First-principles data

transition-state theory on rev-vdW-DF2//r2SCAN+rVV10 gives the reaction O-H* + RuO4 → O-RuO3(OH)* at a full inhibitor layer of (dimethylamino)trimethylsilane (bound by SiMe3(NMe2) + H* → SiC3H9* + C2H7N; 2.8 per nm²), less one molecule per cell, on a-SiO2 (4.1 OH/nm²) (1.45 nm² cell, gas at 10 Pa) (remark: not checked against measurements; one patch of a glass that a learned potential made; the product can fall back, so it assumes a further step that takes 1 s; the slab has a lower form; with estimated vibrations) a log10 of the net turnover frequency in s⁻¹ at 150 °C, neglecting competing reactions of -22.0, a log10 of the net turnover frequency in s⁻¹ at 250 °C, neglecting competing reactions of -20.2 and a log10 of the net turnover frequency in s⁻¹ at 350 °C, neglecting competing reactions of -18.9.
transition-state theory on optB88-vdW//r2SCAN+rVV10 predicts that the reaction WF6 → WF5* + F* (opening one of the surface's Si-N bonds) on amorphous Si3N4 surface with 4.3 NH2 nm⁻² and 4.3 NH nm⁻² (1.16 nm² cell, gas at 10 Pa) (remark: r2SCAN+rVV10 missed its lab check on sticking probabilities; a higher saddle may lie on the way; an unconfirmed saddle; its edge-sharing tetrahedra may be unusually reactive; one patch of a glass that a learned potential made; the adsorbed molecule has a nearly broken bond; the product can fall back, so it assumes a further step that takes 1 s; the slab has a lower form; with estimated vibrations) has a log10 of the net turnover frequency in s⁻¹ at 150 °C, neglecting competing reactions of 4.1, a log10 of the net turnover frequency in s⁻¹ at 250 °C, neglecting competing reactions of 2.8, a log10 of the net turnover frequency in s⁻¹ at 350 °C, neglecting competing reactions of 0.4 and a log10 of the net turnover frequency in s⁻¹ at 450 °C, neglecting competing reactions of -1.3.